First-principles data

| crystal | theory | remark | base-10 logarithm of the equilibrium constant at 25 °C |
|---|---|---|---|
| ReO2F3(HF) + HF = ReOF5(H2O) (aqueous) | ωB97M-V/C-PCM//B3LYP-D4 with no outer waters | not checked against measurements, and ωB97M-V/SMD's mean absolute error on binding constants is 8.1 log units | -14.8 |